{"formula": "Cu2PtCo", "sg": "I4/mmm", "xc": "PBEsol", "E_f [eV atom⁻¹]": 0.1}
{"formula": "SiTe2", "sg": "Ibam", "xc": "PET-OMat-S+D3(BJ) (machine-learned potential)", "E_f [eV atom⁻¹]": 0.0}
{"formula": "Zr2AsN", "sg": "P4/mmm", "xc": "PBEsol", "E_f [eV atom⁻¹]": -1.0}
{"formula": "Ag2Ca3", "sg": "P4/mbm", "xc": "r2SCAN+SOC", "E_f [eV atom⁻¹]": -0.3}
{"formula": "Ga2Al3N3As2", "sg": "C2", "xc": "LDA", "remark": "doubtful: it includes the strain energy of another functional's geometry", "E_f [eV atom⁻¹]": -0.7}
{"formula": "Al5Ga2N7", "sg": "C2/m", "xc": "PBEsol", "E_f [eV atom⁻¹]": -1.0}
{"formula": "GaNiTa", "sg": "I4mm", "xc": "PBEsol", "E_f [eV atom⁻¹]": -0.3}
{"formula": "PbSnBe2Sb4", "sg": "I-4", "xc": "WC", "remark": "doubtful: it includes the strain energy of another functional's geometry", "E_f [eV atom⁻¹]": 0.1}
{"formula": "ordered Mg0.25Hg0.25Zn0.5Te0.5Se0.5", "sg": "C2", "xc": "PBEsol", "E_f [eV atom⁻¹]": -0.5}
{"formula": "Hf2InN", "sg": "R3m", "xc": "PBEsol", "E_f [eV atom⁻¹]": -1.1}
{"formula": "ordered Hf0.5Zr0.5S1.75Se0.25", "sg": "Cm", "xc": "rev-vdW-DF2", "E_f [eV atom⁻¹]": -1.7}
{"formula": "Hf3Co", "sg": "Cmcm", "xc": "OFR2", "remark": "doubtful: it includes the strain energy of another functional's geometry", "E_f [eV atom⁻¹]": -0.2}